| formula | space group | theory | V/N [Å³/atom] |
|---|---|---|---|
| Li7BiTe2 | Immm | r²SCAN+rVV10 | 21.2 |
| O6ThZr2 | C2/m | HSE06 | 14.6 |
| BiO3Tl | R-3 | r²SCAN+rVV10 | 18.4 |
| B2GeW5 | I4/mcm | r2SCAN | 12.9 |
| TaVO4 | I-4m2 | HSE06 | 12.2 |
| Al9Ce2Ir3 | Cmcm | r2SCAN | 17.0 |
| N2O2RbThY2 | R-3m | r²SCAN+rVV10 | 16.4 |
| N4ScTi5 | P-1 | PBEsol | 11.6 |
| IrKPtSi2 | I-4m2 | r2SCAN | 20.5 |
| CdMg2O3 | C2/m | r²SCAN+rVV10 | 10.6 |
| CuPtTe | P-3m1 | r²SCAN+D4 | 18.9 |
| W2Fe3Si | P63/mmc | r2SCAN | 12.6 |
| CsGaS2-mC64 | C2/c | r2SCAN | 28.6 |
| Cu2Mg3 | P4/mbm | r2SCAN | 16.9 |
| Hf2N23Y19 | P4/mmm | r2SCAN | 14.6 |
| GaO3Sc | P63cm | r2SCAN | 10.9 |